r2SCAN+U+rVV10 gives Br6Ga2I2Mn (space group C2/m) a site-averaged Mn spin moment (incl. induced contributions) of 5 μB. DFT (r2SCAN) predicts that scheelite GdO4Ta has a site-averaged Gd spin moment (incl. induced contributions) of 7 μB. DFT (r2SCAN) predicts that GeNV2 (space group R-3m) has a site-averaged V spin moment (incl. induced contributions) of 1.51 μB. r2SCAN+U predicts that F4GaV (space group C2/c) has a site-averaged V spin moment (incl. induced contributions) of 2 μB. DFT (r2SCAN) gives Co4Ge2Y (space group P42/mnm) a site-averaged Co spin moment (incl. induced contributions) of 1.52 μB. DFT (r2SCAN) gives Cr2O6Ta (space group P-31m) a site-averaged Cr spin moment (incl. induced contributions) of 2.5 μB. DFT (r2SCAN) gives AgCrS4Ti (space group P2/m) a site-averaged Cr spin moment (incl. induced contributions) of 3 μB. r2SCAN+U gives EuF3Rb (space group R-3c) a site-averaged Eu spin moment (incl. induced contributions) of 6.99 μB. DFT (r2SCAN) predicts that rhombohedral perovskite LaMnO3 has a site-averaged Mn spin moment (incl. induced contributions) of 3.98 μB. DFT (r2SCAN) predicts that 2H-BaMnO3 (space group P63/mmc) has a site-averaged Mn spin moment (incl. induced contributions) of 2.82 μB. r2SCAN+U predicts that AsCu2O7P (space group Cm) has a site-averaged Cu spin moment (incl. induced contributions) of 1 μB. DFT (r2SCAN) predicts that CoLaSi (space group P4/nmm) (remark: With all its spins parallel, the crystal lies 3.3 meV per spin above this order in r2SCAN+rVV10, which is far less than in the model. So its spins don't follow the model, and none of these values can be relied on) has a site-averaged Co spin moment (incl. induced contributions) of 0.49 μB. DFT (r2SCAN) predicts that CrRh6V (space group P-6m2) has a site-averaged Cr spin moment (incl. induced contributions) of 1.46 μB. DFT (r2SCAN) gives I7Mn3Se (space group P3m1) a site-averaged Mn spin moment (incl. induced contributions) of 4 μB. r2SCAN+U+rVV10 predicts that Cl6Co2CuNa (space group C2/c) has a site-averaged Co spin moment (incl. induced contributions) of 3 μB. DFT (r2SCAN) gives CrSn2Zr6 (space group P-62m) a site-averaged Cr spin moment (incl. induced contributions) of 2.28 μB.